{"compound": "h-BN", "space_group": "P63/mmc", "system": "Mg on B's site next to a vacancy of N, at the measured lattice, charge -1, spin 1/2, about Cs symmetry, nucleus: B with 2 N at 1.46 to 1.55 Å, with the most spin, mean of 2 alike", "method": "r2SCAN on HSE06 geometries", "quadrupole coupling eQVzz/h of ¹¹B [MHz]": 1.93, "net spin on the atom (in its Voronoi cell) [electrons]": 0.290}
{"compound": "4H-carborundum", "system": "fluorine-boron pair (F_{i}–B_{Si}), 4H polytype, charge -1, spin 1/2, on the quasi-cubic site of Si, about C1 symmetry, nucleus: B with 1 F at 1.39 Å and 3 C at 1.71 to 1.72 Å, part of the defect, 3.22 Å from the atom with the most spin", "method": "DFT-HSE06", "remark": "this charge is never the stable one", "quadrupole coupling eQVzz/h of ¹¹B [MHz]": 1.31, "field-gradient asymmetry η": 0.12, "net spin on the atom (in its Voronoi cell) [electrons]": 0.013, "net s spin on the atom (in its PAW sphere) [electrons]": 0.001, "net p spin on the atom (in its PAW sphere) [electrons]": 0.011}
{"compound": "MgO", "space_group": "Fm-3m", "system": "B on Mg's site next to Ti on Mg's site, charge +2, spin 1/2, about C1 symmetry, nucleus: B with 3 O at 1.40 Å and 3 Mg at 2.43 Å, part of the defect, 3.67 Å from the atom with the most spin", "method": "DFT-HSE06", "quadrupole coupling eQVzz/h of ¹¹B [MHz]": 3.53, "field-gradient asymmetry η": 0.01, "net spin on the atom (in its Voronoi cell) [electrons]": 0.000}
{"compound": "low quartz (silicon(IV) oxide)", "system": "hafnium-boron pair (Hf_{Si}–B_{Si}), charge 0, spin 1/2, about C1 symmetry, nucleus: B with 4 O at 1.40 to 1.49 Å, part of the defect, 1.48 Å from the atom with the most spin", "method": "DFT-HSE06", "quadrupole coupling eQVzz/h of ¹¹B [MHz]": 1.10, "field-gradient asymmetry η": 0.56, "net spin on the atom (in its Voronoi cell) [electrons]": -0.015, "net s spin on the atom (in its PAW sphere) [electrons]": -0.005, "net p spin on the atom (in its PAW sphere) [electrons]": -0.011}
{"compound": "C", "space_group": "Fd-3m", "system": "B on C's site next to interstitial C, charge 0, spin 1/2, about Cs symmetry, nucleus: B with 5 C at 1.54 to 1.89 Å, part of the defect, 1.54 Å from the atom with the most spin", "method": "r2SCAN on HSE06 geometries", "quadrupole coupling eQVzz/h of ¹¹B [MHz]": 1.79, "net spin on the atom (in its Voronoi cell) [electrons]": 0.004}